Relaxed structures from a DFT study of interstitial H in amorphous In-Sn oxide (In:Sn = 5:1)

They can include metastable forms and reference structures, such as a clean host or a free molecule. Learned potentials proposed many of the starting structures, and made any amorphous part.

A periodic cell (HIn50O95Sn10, charge -1), relaxed in HSE06:
156
Lattice="12.693 0 0 0 12.693 0 0 0 12.693" pbc="T T T"
O 6.358 7.417 0.003
O 9.162 12.527 0.003
Sn 3.829 0.905 0.15
In 12.097 3.446 0.116
In 0.779 7.128 0.069
In 2.624 10.315 0.238
In 3.241 4.604 0.258
O 3.017 6.959 0.297
O 0.907 9.228 0.276
O 11.38 7.717 0.635
O 5.913 4.64 0.816
O 8.8 5.564 0.845
O 2.394 12.408 0.825
O 9.713 9.668 0.92
In 9.845 1.452 1.073
O 4.086 2.66 1.08
O 5.454 0.246 1.212
In 0.299 12.502 1.219
O 12.037 1.63 1.296
In 6.357 2.539 1.258
Sn 6.923 6.234 1.547
O 7.037 10.426 1.491
In 8.938 11.329 1.805
O 12.138 10.739 1.864
O 8.305 2.531 1.955
O 8.098 7.86 1.966
O 11.575 4.11 2.15
O 3.012 5.058 2.236
O 0.928 7.081 2.299
O 2.834 9.275 2.306
In 9.398 4.313 2.388
In 3.268 7.103 2.452
In 10.133 8.195 2.455
O 10.013 0.063 2.706
In 0.588 9.211 2.739
O 5.494 7.228 2.847
In 3.76 3.394 3.15
O 7.449 5.191 3.17
O 0.547 0.125 3.345
O 2.116 2.239 3.325
O 5.652 2.257 3.336
In 12.672 2.416 3.257
In 6.953 9.001 3.25
In 12.355 5.772 3.413
O 10.255 6.216 3.357
In 5.728 12.645 3.379
O 8.899 9.937 3.539
O 3.764 11.9 3.635
O 11.541 8.795 3.868
Sn 3.451 9.89 4.129
In 11.437 12.211 4.249
H 9.311 10.334 4.342
In 2.354 0.511 4.412
O 5.45 9.847 4.36
O 8.907 3.716 4.535
O 0.224 4.074 4.482
O 1.499 10.118 4.476
O 11.37 1.572 4.617
In 6.742 3.618 4.578
O 4.707 4.671 4.566
O 3.392 7.663 4.605
In 8.785 5.935 4.885
O 7.591 7.765 4.906
In 5.567 6.727 5.011
In 7.813 12.167 5.202
O 0.152 6.659 5.256
O 9.767 11.581 5.391
In 9.953 2.41 5.771
O 3.466 1.774 5.897
O 6.993 5.328 5.858
In 11.685 8.305 5.92
O 5.689 12.155 5.896
O 12.213 11.131 6.025
In 2.008 7.034 6.146
O 3.464 10.183 6.186
O 8.126 1.242 6.279
O 2.157 4.932 6.28
O 9.964 7.021 6.291
O 1.727 12.62 6.331
In 3.933 3.895 6.374
O 5.919 2.96 6.502
O 10.878 4.131 6.495
Sn 0.224 4.359 6.452
Sn 5.493 10.207 6.455
O 7.511 10.335 6.54
Sn 1.406 10.633 6.502
O 5.551 8.166 6.683
In 8.454 8.459 6.771
In 5.311 1.067 7.05
O 0.84 8.73 6.955
In 10.643 11.546 7.341
O 0.546 2.557 7.408
O 10.508 9.376 7.43
O 10.455 1.171 7.461
Sn 2.266 1.369 7.643
O 4.824 5.46 7.727
O 12.531 5.767 7.835
In 6.804 4.424 7.857
In 10.311 5.512 7.965
O 2.677 7.096 8.125
O 3.391 2.929 8.221
O 8.244 5.963 8.155
Sn 8.534 1.166 8.308
In 4.642 7.634 8.429
O 3.917 0.348 8.507
O 8.386 3.151 8.518
O 5.438 10.428 8.497
O 1.831 10.799 8.506
O 8.945 11.842 8.718
O 6.621 0.699 8.76
O 8.293 8.723 8.846
In 11.764 1.923 8.928
In 7.393 10.572 9.194
O 11.669 12.262 9.159
In 3.656 4.69 9.312
In 1.582 8.483 9.264
O 1.315 0.92 9.417
O 11.031 3.981 9.424
O 5.637 3.606 9.536
In 10.563 8.81 9.502
In 3.761 11.136 9.579
O 10.756 6.76 9.709
O 1.668 4.25 9.865
In 12.627 5.511 9.919
In 7.837 6.919 9.93
O 12.604 9.555 9.946
O 5.791 7.132 10.034
O 3.596 8.88 9.969
O 9.62 1.371 10.075
In 5.319 1.576 10.137
Sn 0.571 11.503 10.066
In 9.328 3.394 10.532
O 1.096 7.048 10.702
Sn 1.578 2.506 10.761
O 8.088 5.018 10.892
In 10.166 12.222 10.866
O 12.357 2.191 10.992
O 10.2 10.182 10.973
O 2.272 11.257 11.045
O 3.435 1.992 11.184
O 7.182 10.372 11.248
O 4.217 5.228 11.257
O 4.786 12.47 11.302
In 6.193 4.41 11.413
O 8.999 7.761 11.39
In 4.532 7.763 11.678
O 6.369 2.326 11.87
O 12.252 11.869 11.887
O 12.06 5.41 12.037
In 10.183 6.318 12.213
O 10.052 3.122 12.484
O 1.532 3.42 12.598
O 4.511 9.735 12.572
In 11.567 9.847 12.595
In 5.926 11.267 12.601
In 7.926 8.941 12.662

A periodic cell (In50O95Sn10), relaxed in r2SCAN:
155
Lattice="12.693 0 0 0 12.693 0 0 0 12.693" pbc="T T T"
In 11.513 9.873 0.046
Sn 3.833 0.855 0.113
In 12.146 3.438 0.137
In 0.741 7.089 0.078
In 3.282 4.603 0.242
O 3.002 6.915 0.319
O 0.854 9.183 0.339
In 2.599 10.238 0.316
O 11.295 7.709 0.602
O 5.871 4.602 0.784
O 8.827 5.558 0.866
O 2.432 12.368 0.879
In 9.886 1.433 1.027
O 4.125 2.601 1.078
O 5.462 0.172 1.191
In 6.387 2.473 1.192
O 9.66 9.752 1.168
In 0.335 12.493 1.239
O 12.078 1.625 1.292
O 6.949 10.227 1.374
Sn 6.926 6.181 1.514
In 8.681 11.478 1.78
O 8.313 2.472 1.965
O 8.092 7.83 1.989
O 12.206 10.737 1.976
O 11.611 4.068 2.188
O 2.97 4.984 2.245
O 0.886 7.023 2.292
O 2.82 9.182 2.343
In 9.422 4.264 2.397
In 10.141 8.043 2.41
In 3.222 7.024 2.474
O 10.147 12.655 2.543
In 0.536 9.112 2.812
O 5.475 7.174 2.884
In 3.76 3.301 3.113
O 7.466 5.15 3.137
In 6.801 8.94 3.155
O 5.683 2.119 3.348
In 12.634 2.352 3.295
O 0.555 0.072 3.375
O 2.091 2.201 3.38
O 10.286 6.145 3.368
O 7.388 11.82 3.435
In 5.499 12.631 3.385
In 12.384 5.705 3.476
O 3.632 11.801 3.66
O 11.352 8.931 3.856
In 11.433 11.996 4.115
Sn 3.4 9.776 4.177
O 5.402 9.814 4.355
In 2.288 0.469 4.483
In 6.78 3.602 4.536
O 4.718 4.559 4.517
O 11.341 1.415 4.607
O 8.931 3.715 4.56
O 0.176 4.012 4.568
O 1.465 9.95 4.571
O 3.375 7.553 4.691
O 7.919 8.069 4.782
In 8.781 6.036 4.853
In 5.38 6.624 5.082
O 0.211 6.904 5.121
O 9.898 11.463 5.424
In 7.982 12.04 5.389
In 9.965 2.344 5.745
O 5.766 12.179 5.668
O 6.995 5.43 5.772
O 3.512 1.668 5.915
In 11.712 8.469 5.923
O 12.246 10.851 6.063
O 3.487 10.164 6.23
O 8.111 1.21 6.292
In 3.949 3.795 6.347
O 2.144 4.814 6.297
In 1.926 6.904 6.289
O 10.046 7.01 6.299
Sn 5.514 10.214 6.416
O 1.659 12.568 6.401
O 5.978 2.951 6.462
Sn 0.231 4.177 6.55
O 10.894 4.012 6.582
O 5.641 8.169 6.634
Sn 1.455 10.56 6.601
O 7.513 10.392 6.705
In 8.561 8.507 6.775
In 5.405 1.024 6.982
O 0.937 8.642 7.149
In 10.741 11.54 7.38
O 10.466 1.12 7.465
O 0.559 2.415 7.487
O 4.849 5.475 7.513
O 10.516 9.373 7.529
Sn 2.321 1.287 7.711
In 6.81 4.455 7.806
O 12.598 5.747 7.777
In 10.335 5.52 7.932
O 8.261 5.958 8.122
O 3.413 2.91 8.248
Sn 8.56 1.157 8.333
O 2.737 6.876 8.282
In 4.668 7.705 8.385
O 3.997 0.299 8.469
O 8.367 3.14 8.541
O 5.402 10.393 8.457
O 1.851 10.793 8.589
O 6.64 0.643 8.736
O 8.994 11.834 8.785
O 8.298 8.72 8.855
In 11.731 1.883 8.998
In 7.376 10.585 9.143
In 3.573 4.848 9.181
O 11.689 12.258 9.214
In 1.571 8.457 9.307
O 11.042 3.979 9.438
O 1.41 0.838 9.511
O 5.623 3.687 9.465
In 10.542 8.801 9.614
In 3.773 11.114 9.634
O 10.781 6.723 9.722
O 1.644 4.228 9.813
In 12.63 5.489 9.912
In 7.829 6.927 9.9
O 3.607 8.863 9.934
O 5.777 7.057 9.975
O 12.577 9.55 10.018
O 9.673 1.385 10.096
In 5.308 1.628 10.056
Sn 0.576 11.492 10.159
In 9.312 3.401 10.543
O 1.114 7.014 10.719
Sn 1.616 2.502 10.757
O 8.124 5.062 10.928
In 10.091 12.188 10.882
O 12.388 2.169 11.021
O 10.134 10.158 11.128
O 2.279 11.203 11.132
O 3.495 2.022 11.183
O 4.183 5.277 11.195
O 7.161 10.316 11.191
O 4.788 12.451 11.246
In 6.172 4.453 11.35
O 9.034 7.767 11.357
In 4.517 7.676 11.653
O 6.416 2.35 11.782
O 12.212 11.865 11.962
O 12.083 5.398 12.058
In 10.156 6.232 12.135
O 10.072 3.156 12.504
O 4.469 9.649 12.546
In 5.878 11.186 12.532
O 1.58 3.405 12.6
O 6.386 7.353 12.648
In 7.985 8.937 12.647
O 8.963 12.586 12.651
